Simulation summary

Compound	Space group	Theory	Result
TiNi₄Cu	#216	r²SCAN	shortest Ni–Ni bond length 2.30 angstrom; minimum Ni–Cu interatomic distance 2.71 angstrom; minimum Ti–Ni interatomic distance 2.71 angstrom
V6IrSn	Pm-3	r²SCAN	shortest V–V bond length 2.31 angstrom; minimum V–Ir interatomic distance 2.68 angstrom; minimum V–Sn interatomic distance 2.73 angstrom
In3(BF4)2	R-3m	r²SCAN	minimum B–F interatomic distance 1.40 angstrom; minimum In–F interatomic distance 2.78 angstrom
Sc4CoAl3	P4/mmm	r²SCAN	minimum Sc–Co interatomic distance 2.76 angstrom; minimum Sc–Al interatomic distance 2.92 angstrom
Mg₂Cu₂Ga	#71	r²SCAN	shortest Cu–Cu bond length 2.42 angstrom; minimum Cu–Ga interatomic distance 2.43 angstrom; minimum Mg–Cu interatomic distance 2.73 angstrom
KAg₂SbS₃	#2	r²SCAN	minimum Sb–S interatomic distance 2.43 angstrom; minimum Ag–S interatomic distance 2.51 angstrom; minimum K–S interatomic distance 3.17 angstrom
Gd₃NiSi₂	#62	r²SCAN	minimum Ni–Si interatomic distance 2.43 angstrom; minimum Gd–Ni interatomic distance 2.84 angstrom
Nb₂W₅Mo₅	#12	r²SCAN	shortest Mo–Mo bond length 2.73 angstrom; minimum W–Mo interatomic distance 2.73 angstrom; shortest W–W bond length 2.74 angstrom; minimum Nb–Mo interatomic distance 2.75 angstrom
Sc₂Co₁₂B₇	#174	r²SCAN	minimum Co–B interatomic distance 1.98 angstrom; minimum Sc–B interatomic distance 2.58 angstrom
Ca₂IrCdN	#123	r²SCAN	minimum Ir–N interatomic distance 1.90 angstrom; minimum Ca–N interatomic distance 2.54 angstrom; minimum Ca–Cd interatomic distance 3.17 angstrom
Ca6AsN2Br3	C2/m	r²SCAN	minimum Ca–N interatomic distance 2.49 angstrom; minimum Ca–As interatomic distance 2.81 angstrom; minimum Ca–Br interatomic distance 2.97 angstrom
BaNi₃As₂	#12	r²SCAN	minimum Ni–As interatomic distance 2.28 angstrom; minimum Ba–As interatomic distance 3.31 angstrom